DFT results

When CGeV<sub>3</sub> (#63) (geometry optimized at the r²SCAN level, axis convention a < c < b) is calculated with LAK, the product ρλ of resistivity and mean free path (constant mean free path, along a) is 23.6 ×10⁻¹⁶ Ω m², the product ρλ of resistivity and mean free path (constant mean free path, along b) is 20.2 ×10⁻¹⁶ Ω m², the product ρλ of resistivity and mean free path (constant mean free path, along c) is 9.81 ×10⁻¹⁶ Ω m² and the product ρλ of resistivity and mean free path (constant mean free path, from the conductivity's mean over directions) is 15.5 ×10⁻¹⁶ Ω m².

We ran PBEsol on Lu2Ni2Al (Immm) (r2SCAN structure, axes a < b < c) and found that its product ρλ of resistivity and mean free path (constant mean free path, along a) is 9.05 ×10⁻¹⁶ Ω m², its product ρλ of resistivity and mean free path (constant mean free path, along b) is 24.7 ×10⁻¹⁶ Ω m², its product ρλ of resistivity and mean free path (constant mean free path, along c) is 13.3 ×10⁻¹⁶ Ω m² and its product ρλ of resistivity and mean free path (constant mean free path, from the conductivity's mean over directions) is 13.3 ×10⁻¹⁶ Ω m².

We ran TASK on NW<sub>2</sub> (#141) (remark: not checked against measurements; the lattice has imaginary phonons at 295 K in one or more functionals) and found that its product ρλ of resistivity and mean free path (constant mean free path, along a) is 8.25 ×10⁻¹⁶ Ω m², its product ρλ of resistivity and mean free path (constant mean free path, along c) is 10.6 ×10⁻¹⁶ Ω m² and its product ρλ of resistivity and mean free path (constant mean free path, averaged over directions) is 8.90 ×10⁻¹⁶ Ω m².

When Cr3Si-type Mo<sub>3</sub>Sn is calculated with LAK (remark: not checked against measurements), the product ρλ of resistivity and mean free path (constant mean free path) is 9.83 ×10⁻¹⁶ Ω m².

When Y3Cu4Ge4 (Immm) (r2SCAN structure, axes a < b < c) is calculated with LAK, the product ρλ of resistivity and mean free path (constant mean free path, along a) is 22.3 ×10⁻¹⁶ Ω m², the product ρλ of resistivity and mean free path (constant mean free path, along b) is 32.2 ×10⁻¹⁶ Ω m², the product ρλ of resistivity and mean free path (constant mean free path, along c) is 46.1 ×10⁻¹⁶ Ω m² and the product ρλ of resistivity and mean free path (constant mean free path, from the conductivity's mean over directions) is 30.7 ×10⁻¹⁶ Ω m².

When CuTi<sub>2</sub> (#139) (r²SCAN geometry) is calculated with LAK, the product ρλ of resistivity and mean free path (constant mean free path, along a) is 15.5 ×10⁻¹⁶ Ω m², the product ρλ of resistivity and mean free path (constant mean free path, along c) is 27.8 ×10⁻¹⁶ Ω m² and the product ρλ of resistivity and mean free path (constant mean free path, from the conductivity's mean over directions) is 18.2 ×10⁻¹⁶ Ω m².

We ran LAK on CaGa<sub>2</sub> (#194) (r²SCAN geometry) and found that its product ρλ of resistivity and mean free path (constant mean free path, along a) is 68.8 ×10⁻¹⁶ Ω m², its product ρλ of resistivity and mean free path (constant mean free path, along c) is 143 ×10⁻¹⁶ Ω m² and its product ρλ of resistivity and mean free path (constant mean free path, from the conductivity's mean over directions) is 83.1 ×10⁻¹⁶ Ω m².

We ran r2SCAN on AgInLi<sub>2</sub> (#216) (r²SCAN geometry) and found that its product ρλ of resistivity and mean free path (constant mean free path) is 9.78 ×10⁻¹⁶ Ω m².

When LaPtSi<sub>2</sub> (#63) (r2SCAN cell and atomic positions, with b > a > c) is calculated with LAK, the product ρλ of resistivity and mean free path (constant mean free path, along a) is 14.8 ×10⁻¹⁶ Ω m², the product ρλ of resistivity and mean free path (constant mean free path, along b) is 28.9 ×10⁻¹⁶ Ω m², the product ρλ of resistivity and mean free path (constant mean free path, along c) is 13.9 ×10⁻¹⁶ Ω m² and the product ρλ of resistivity and mean free path (constant mean free path, from the conductivity's mean over directions) is 17.2 ×10⁻¹⁶ Ω m².

We ran HSE06 on Ba5Ga5Sn (P-6m2) (r2SCAN structure) and found that its product ρλ of resistivity and mean free path (constant mean free path, along a) is 35.9 ×10⁻¹⁶ Ω m², its product ρλ of resistivity and mean free path (constant mean free path, along c) is 42.7 ×10⁻¹⁶ Ω m² and its product ρλ of resistivity and mean free path (constant mean free path, from the conductivity's mean over directions) is 37.9 ×10⁻¹⁶ Ω m².

When Y2Ru3Ge5 (Ibam) (r2SCAN structure, axes c < a < b) is calculated with LAK, the product ρλ of resistivity and mean free path (constant mean free path, along a) is 88.1 ×10⁻¹⁶ Ω m², the product ρλ of resistivity and mean free path (constant mean free path, along b) is 245 ×10⁻¹⁶ Ω m², the product ρλ of resistivity and mean free path (constant mean free path, along c) is 51.4 ×10⁻¹⁶ Ω m² and the product ρλ of resistivity and mean free path (constant mean free path, from the conductivity's mean over directions) is 86.1 ×10⁻¹⁶ Ω m².

We ran LAK on Lu<sub>3</sub>Os (#62) (r2SCAN cell and atomic positions, with b > a > c) and found that its product ρλ of resistivity and mean free path (constant mean free path, along a) is 41.3 ×10⁻¹⁶ Ω m², its product ρλ of resistivity and mean free path (constant mean free path, along b) is 28.2 ×10⁻¹⁶ Ω m², its product ρλ of resistivity and mean free path (constant mean free path, along c) is 36.4 ×10⁻¹⁶ Ω m² and its product ρλ of resistivity and mean free path (constant mean free path, from the conductivity's mean over directions) is 34.4 ×10⁻¹⁶ Ω m².

We ran r2SCAN on Cu<sub>2</sub>LuSi<sub>2</sub> (#139) (r²SCAN geometry) and found that its product ρλ of resistivity and mean free path (constant mean free path, along a) is 18.1 ×10⁻¹⁶ Ω m², its product ρλ of resistivity and mean free path (constant mean free path, along c) is 18.1 ×10⁻¹⁶ Ω m² and its product ρλ of resistivity and mean free path (constant mean free path, from the conductivity's mean over directions) is 18.1 ×10⁻¹⁶ Ω m².

When B<sub>2</sub>IrV<sub>2</sub> (#58) (r2SCAN cell and atomic positions, with b > a > c) is calculated with LAK, the product ρλ of resistivity and mean free path (constant mean free path, along a) is 19.9 ×10⁻¹⁶ Ω m², the product ρλ of resistivity and mean free path (constant mean free path, along b) is 14.3 ×10⁻¹⁶ Ω m², the product ρλ of resistivity and mean free path (constant mean free path, along c) is 9.82 ×10⁻¹⁶ Ω m² and the product ρλ of resistivity and mean free path (constant mean free path, from the conductivity's mean over directions) is 13.5 ×10⁻¹⁶ Ω m².

We ran LAK on CNb<sub>2</sub>S MAX phase (#194) (r²SCAN geometry) and found that its product ρλ of resistivity and mean free path (constant mean free path, along a) is 9.18 ×10⁻¹⁶ Ω m², its product ρλ of resistivity and mean free path (constant mean free path, along c) is 32.1 ×10⁻¹⁶ Ω m² and its product ρλ of resistivity and mean free path (constant mean free path, from the conductivity's mean over directions) is 12.0 ×10⁻¹⁶ Ω m².

We ran TASK on YRh2Si2 (I4/mmm) (remark: not checked against measurements) and found that its product ρλ of resistivity and mean free path (constant mean free path, along a) is 18.1 ×10⁻¹⁶ Ω m², its product ρλ of resistivity and mean free path (constant mean free path, along c) is 11.4 ×10⁻¹⁶ Ω m² and its product ρλ of resistivity and mean free path (constant mean free path, averaged over directions) is 15.1 ×10⁻¹⁶ Ω m².